{"compound": "adsorbate-free Co (0001) facet", "system": "surface Co atom (bonded to 9 Co, and to B of the adsorbate; level with the adsorbate-free surface's top heavy atom) beside the adsorbed product of the step BH3 → BH2* + H*, coverage 1.19 × 10¹⁴ cm⁻²", "method": "RPBE ΔSCF on r2SCAN+rVV10 geometries", "remark": "its lab check passed, but had no case like this; its calibration, in a metal, may not carry over; the product may have lower forms; about the mean of a spin-split line", "Co 2p3/2 binding energy (referenced to the Fermi level, calibrated to one measured line) [eV]": 778.21}